First-principles data

crystal & symmetry & functional & density [g/cm³] \\
\hline
NiVO(PO4) & C2/c & r²SCAN+U & 4.20 \\